First-principles data

Calculations on CdZnSi2P4 (space group I-4) with PET-MAD-S 1.6+D3(BJ) (machine-learned potential) (remark: without LO-TO splitting) yield a top optical phonon of 487 cm-1.